DFT results

Compound  Space group  Case  Functional  Remark  Result
orthorhombic Au3Pd  No. 69  -  PBEsol  -  electronic density of states near the Fermi level (within about 0.4 eV) 0.338 states/eV per atom
monoclinic RuW3CN  No. 5  -  SOGGA  -  electronic density of states near the Fermi level (within about 0.4 eV) 0.513 states/eV per atom
zinc-blende gallium bismide  No. 216  -  HSE06  -  electronic density of states near the Fermi level (within about 0.4 eV) 0.054 states/eV per atom; maximum phonon frequency at Γ (simulation cell) 192.1 cm⁻¹
orthorhombic Ga2AlZn3Y6  No. 71  +3.6% uniaxial deformation along [001], cell otherwise fixed  PBEsol  -  electronic density of states near the Fermi level (within about 0.4 eV) 0.653 states/eV per atom; strain energy Es 11.27 meV per atom; applied uniaxial stress (σ > 0 for tension) 4.414 GPa
tetragonal SnZn2Mg3  No. 123  -  BLYP  doubtful  electronic density of states near the Fermi level (within about 0.4 eV) 0.350 states/eV per atom
tetragonal ZrHf3Ge4Sb4  No. 107  1 GPa  PBEsol  -  electronic density of states near the Fermi level (within about 0.4 eV) 0.336 states/eV per atom
triclinic SnHf2STe3Se2  No. 1  -  rev-vdW-DF2  -  electronic density of states near the Fermi level (within about 0.4 eV) 0.287 states/eV per atom
W2Cr3Mo  Amm2  -  HSE06  -  electronic density of states near the Fermi level (within about 0.4 eV) 0.445 states/eV per atom; maximum phonon frequency at Γ (simulation cell) 369.8 cm⁻¹; WCr2–WMo2 mixing energy (I4/mmm endmembers as reference) 42.97 meV per atom